1. pristine monoclinic HfO$_{2}$($\bar{1}$11), N atom (in C6H4N3; bonded to N and C) of reacted benzotriazole (split into C6H4N3 (on Hf) and H (on O)), adsorbate coverage of 0.76 per nm²: r2SCAN+rVV10 (remark: other products may be lower) length of the N–N bond 1.30 angstrom, N–C bond length 1.36 angstrom, perpendicular height above the outermost heavy atom of the adsorbate-free substrate 2.1 angstrom